Calculated properties

## TiS (space group P63/mmc), -0.8% biaxial strain in the (10-10) plane
HISS results
mean Fermi velocity: 3.596 10⁵ m/s
energy relative to the unstrained cell: 0.205 meV/atom
mean in-plane stress, positive in tension: -1.447 GPa

## PdAuSn (space group I4mm), on the lattice of AgAuSn
HSE06 results
remark: doubtful
mean Fermi velocity: 9.723 10⁵ m/s

## Au3Ge (space group Pm-3m)
WC results
remark: doubtful
mean Fermi velocity: 9.185 10⁵ m/s

## LaPt2Sn (space group R-3m)
BLYP+SOC results
remark: doubtful
mean Fermi velocity: 5.995 10⁵ m/s

## NbWPd2 (space group Pmmm)
PBEsol results
remark: doubtful
mean Fermi velocity: 4.062 10⁵ m/s

## HfAgGa2 (space group P4/mmm), on the lattice of NbAgGa2
HSE06 results
remark: doubtful
mean Fermi velocity: 8.985 10⁵ m/s

## BaSr (space group P63/mmc)
MS-B86bl results
remark: doubtful
mean Fermi velocity: 2.220 10⁵ m/s

## MgTiPdIn (space group P4mm)
HSEsol results
remark: doubtful
mean Fermi velocity: 5.223 10⁵ m/s

## FeSi (space group Pm-3m), -1% biaxial strain in the (110) plane
TM results
mean Fermi velocity: 1.563 10⁵ m/s
energy relative to the unstrained cell: 3.128 meV/atom
mean in-plane stress, positive in tension: -4.946 GPa

## La2PdCu (space group Fm-3m)
r²SCAN results
remark: doubtful
mean Fermi velocity: 3.888 10⁵ m/s

## HfTaAl2 (space group P4/mmm)
OFR2 results
remark: doubtful
mean Fermi velocity: 5.348 10⁵ m/s

## MgAu2Sn (space group P4/mmm)
rev-vdW-DF2 results
remark: doubtful
mean Fermi velocity: 11.35 10⁵ m/s